Calculated properties

When TiWCo9Cu [R3m, #160] (+0.75% uniaxial deformation along [1-100]) is calculated with DFT-PBEsol, the lattice constant a is 5.046 Å, the lattice constant c is 18.21 Å, the density is 10.29 g/cm³, the mean distance to the nearest neighbour is 2.461 Å, the shortest distance from W to its first shell of neighbours is 2.454 Å and the longest distance from W to its first shell of neighbours is 2.552 Å.